Within r2SCAN meta-GGA, Ba1 S2 Th1 (space group R-3m) is found to have a net magnetic moment of 0.00 μB per atom. Within r2SCAN meta-GGA, Ag2 Cu1 S4 Sb1 (space group I-42m) is found to have a net magnetic moment of 0.00 μB per atom. As2 Sb4 Te3 (space group P-3m1) was studied in r²SCAN+D4, where its net magnetic moment equals 0.00 μB per atom. Within r²SCAN+rVV10, Cl10 Lu6 Pt1 (space group P-1) is found to have a net magnetic moment of 0.00 μB per atom. As1 Ca2 Cd2 Ge2 La1 O12 (space group Ibca) was studied in r2SCAN meta-GGA, where its net magnetic moment equals 0.00 μB per atom. Within r2SCAN meta-GGA, Ti2CoAl3 (space group P-4m2) (remark: the magnetic order is undecided) is found to have a net magnetic moment of 0.00 μB per atom. Within r2SCAN meta-GGA, Bi2 Ca7 O6 Si1 (space group Ccce) is found to have a net magnetic moment of 0.00 μB per atom. N2 Pt2 Zr3 (space group R-3m) was studied in r2SCAN meta-GGA, where its net magnetic moment equals 0.00 μB per atom. Within r2SCAN meta-GGA, Pt4Sn3Sb (space group P63/mmc) is found to have a net magnetic moment of 0.00 μB per atom. Al1 Ga1 La2 O6 (space group R-3) was studied in r2SCAN meta-GGA, where its net magnetic moment equals 0.00 μB per atom. F16 Mo1 O2 Sn3 Te3 (space group C2) was studied in r²SCAN+rVV10, where its net magnetic moment equals 0.00 μB per atom. Within rev-vdW-DF2, Bi2Te2S (space group P-3m1) is found to have a net magnetic moment of 0.00 μB per atom. Ag3 S4 V1 (space group P-43m) was studied in r²SCAN+rVV10, where its net magnetic moment equals 0.00 μB per atom. Ge2 Hf11 N10 (space group R-3m) was studied in r2SCAN meta-GGA, where its net magnetic moment equals 0.00 μB per atom. Ag1 K1 S1 (space group P4/nmm) was studied in rev-vdW-DF2, where its net magnetic moment equals 0.00 μB per atom. C18 Nb6 O2 Zr13 (space group R-3m) was studied in r2SCAN meta-GGA, where its net magnetic moment equals 0.00 μB per atom. Cu3Mg2SbO6 (space group C2/m) was studied in r²SCAN+rVV10, where its net magnetic moment equals 0.00 μB per atom. Within r2SCAN meta-GGA, Ag1 Hg2 Zr5 (space group P42/mcm) is found to have a net magnetic moment of 0.00 μB per atom. Within r²SCAN+rVV10, C1 La3 Te1 (space group Pm-3m) is found to have a net magnetic moment of 0.00 μB per atom. Al2 O5 Ti1 (space group C2/c) was studied in r2SCAN meta-GGA, where its net magnetic moment equals 0.00 μB per atom. Within r²SCAN+D4, Bi1 H2 Li1 O4 (space group P21/c) is found to have a net magnetic moment of 0.00 μB per atom. C3 Nb2 Sc1 (space group P-3m1) was studied in r2SCAN meta-GGA, where its net magnetic moment equals 0.00 μB per atom. Np1 O4 Th1 (space group Fd-3m) was studied in r2SCAN meta-GGA, where its net magnetic moment equals 0.50 μB per atom. Zr3B4C (space group R-3m) was studied in r2SCAN meta-GGA, where its net magnetic moment equals 0.00 μB per atom. Within r2SCAN meta-GGA, Al1 N2 Tl2 Zr4 (space group R3m) is found to have a net magnetic moment of 0.00 μB per atom. C1 Mo1 V1 (space group Pca21) was studied in r2SCAN meta-GGA, where its net magnetic moment equals 0.00 μB per atom. Within r²SCAN+rVV10, rhombohedral double perovskite Ba2BiTaO6 is found to have a net magnetic moment of 0.00 μB per atom. Ge2 Mo3 Si4 (space group I4/mmm) was studied in r2SCAN meta-GGA, where its net magnetic moment equals 0.00 μB per atom. CdIn2ZrS6 (space group I41/amd) was studied in r²SCAN+rVV10, where its net magnetic moment equals 0.00 μB per atom. Cs1 Sc6 Se8 (space group P2/m) was studied in r2SCAN meta-GGA (remark: the magnetic order is undecided), where its net magnetic moment equals 0.03 μB per atom. Within r²SCAN+rVV10, Sn1 Te2 (space group Pnnm) is found to have a net magnetic moment of 0.00 μB per atom. Within r²SCAN+rVV10, Hg3 O6 V2 (space group P-1) is found to have a net magnetic moment of 0.00 μB per atom.